Computed values

| Compound | Case | Functional | Remark | Adatom detachment energy (one atom, final state an isolated adatom) [eV] |
|---|---|---|---|---|
| Mg_3 on hydroxylated monoclinic HfO2(-111), terminal OH density 2.3 nm⁻², bridging OH density 2.3 nm⁻² | lowest form found, unreacted with the surface | GGA-PBEsol | the same calculation in r2SCAN+rVV10 missed its lab check; may include a change of the surface itself | 0.47 |